Crystal, Method, Zero-phonon line energy [eV]
"OV (q = 0) in 3C-SiC with strain components (0%, 0%, −1%)", ΔSCF r2SCAN, 1.153